In2Rh15Lu2 [R-3m] | DFT (r2SCAN) | density: 11.59 g/cm³ | energy above competing phases: 150 meV/atom | cohesive energy: 5.22 eV/atom | states at Fermi level: 1.19 per eV per atom